{"formula": "Sn3GeSi2N8", "sg": "Imm2", "case": "-2.4% biaxial strain in the (010) plane", "xc": "HSE06@PBE", "calculated bandgap [eV]": 1.90}
{"formula": "Hf₄CN₂", "sg": "#119", "case": "-0.75% axial strain in the [110] direction", "xc": "DFT-PBE", "calculated bandgap [eV]": 0.00}